DFT results

Within r²SCAN+DMFT at 600 K with a fixed double counting, GdCo4B in P6/mmm is found to have a resistivity's change with a tenth of the assumed scattering rate of 35 % and a paramagnet's electronic thermal conductivity at 600 K by DMFT of 17.1 W/(m K). Within r²SCAN+DMFT at 600 K with a fixed double counting, Mn2FeAl3 in C2/m, no. 12 (double counting: fixed, bands: r2scan, kelvin: 600) is found to have a resistivity's change with a tenth of the assumed scattering rate of 8 %, a paramagnet's power factor at 600 K by DMFT of 0.0 μW/(cm K²) and a paramagnet's electronic thermal conductivity at 600 K by DMFT of 10.4 W/(m K). GdCo3Si2 in Imma, no. 74 was studied in r²SCAN+DMFT at 600 K with a fixed double counting, where its resistivity's change with a tenth of the assumed scattering rate equals 87 %. TbFe2Al10 in Cmcm, no. 63 was studied in r²SCAN+DMFT at 600 K with a fixed double counting, where its resistivity's change with a tenth of the assumed scattering rate equals 84 %. Within r²SCAN+DMFT at 600 K with J = 0.45 eV and a fixed double counting, B2 MnZn in Pm-3m (j: 0.45, double counting: fixed, bands: r2scan, kelvin: 600) is found to have a resistivity's change with a tenth of the assumed scattering rate of 10 %, a paramagnet's power factor at 600 K by DMFT of 0.2 μW/(cm K²) and a paramagnet's electronic thermal conductivity at 600 K by DMFT of 8.9 W/(m K). V7Co in Im-3m was studied in r²SCAN+DMFT at 600 K with a fixed double counting, where its resistivity's change with a tenth of the assumed scattering rate equals 82 %. Within r²SCAN+DMFT at 600 K with a fixed double counting, Fe3C in P6322, no. 182 is found to have a resistivity's change with a tenth of the assumed scattering rate of 8 %, a paramagnet's power factor at 600 K by DMFT of 0.0 μW/(cm K²) and a paramagnet's electronic thermal conductivity at 600 K by DMFT of 15.7 W/(m K). Within r²SCAN+DMFT at 600 K with J = 1.08 eV and a fixed double counting, CoNi6Al in Fm-3m, no. 225 (j: 1.08, double counting: fixed, bands: r2scan, kelvin: 600) is found to have a resistivity's change with a tenth of the assumed scattering rate of 31 % and a paramagnet's electronic thermal conductivity at 600 K by DMFT of 31.7 W/(m K). Within r²SCAN+DMFT at 600 K with a fixed double counting, Mn2FeSn3 in Cmmm, no. 65 is found to have a resistivity's change with a tenth of the assumed scattering rate of 4 %, a paramagnet's power factor at 600 K by DMFT of 0.6 μW/(cm K²) and a paramagnet's electronic thermal conductivity at 600 K by DMFT of 6.7 W/(m K). Within r²SCAN+DMFT at 600 K with a fixed double counting, ThFe4Co in P-6m2, no. 187 is found to have a resistivity's change with a tenth of the assumed scattering rate of 12 % and a paramagnet's electronic thermal conductivity at 600 K by DMFT of 16.8 W/(m K). Within r²SCAN+DMFT at 600 K with a fixed double counting, ScMn6Si6 in P6/mmm, no. 191 is found to have a resistivity's change with a tenth of the assumed scattering rate of 18 % and a paramagnet's electronic thermal conductivity at 600 K by DMFT of 13.6 W/(m K). Within r²SCAN+DMFT at 600 K with U = 5.2 eV, Ca2RuO4 in P21/c (u: 5.2, double counting: following, bands: r2scan, kelvin: 600) is found to have a resistivity's change with a tenth of the assumed scattering rate of 21 % and a paramagnet's electronic thermal conductivity at 600 K by DMFT of 2.3 W/(m K).